DFT results

## Ta2MoSi6 in C222
DFT (PBEsol) results
density of states within about 0.2 eV of the Fermi level: 0.309 states/eV per atom
shear modulus (Hill average): 153.6 GPa
Young's modulus (Hill average): 368.7 GPa
Poisson's ratio (Hill average): 0.200
longitudinal speed of sound in a polycrystal: 7.035 km/s
transverse speed of sound in a polycrystal: 4.306 km/s

## LiBiCl2Br2 in Cmmm, two-dimensional structure, 5 ML
PBEsol+D3(BJ) results
cleavage energy: 0.39 J/m2

## Na2AlGaSi4O12 in C2
MACE-MPA-0 (machine-learned potential) results
transverse speed of sound in a polycrystal: 4.524 km/s
elastic Debye temperature: 678.7 K

## Hg2Zn2S3Se in P3m1, In at the Zn position (site 1 of 4), 1-in-12 replacement
DFT (LDA) results
remark: doubtful: it includes the strain energy of another functional's geometry
substitution energy: 0.90 eV

## AlPO4 in I-4, (100) surface, 5.1 Å film
DFT (PBEsol) results
computed band gap: 5.42 eV
lab value: bulk AlPO4 (phase not stated): optical gap = 8.1 eV

## (11-20)-oriented Cd2Hg2SeTe3 surface in P3m1, 6.8-Å-thick slab
AM05 results
electron affinity: 3.72 eV

## Ge3Si3N8 in Imm2, neutral N interstitial, 28-atom cell
DFT (PBE) results
largest shift of a host atom: 0.481 Å

## Hf2ZrS3Se3, neutral S vacancy (next to 1 Hf and 2 Zr) in a sheet, cell size N_atoms = 27
WC results
remark: doubtful
work function: 4.91 eV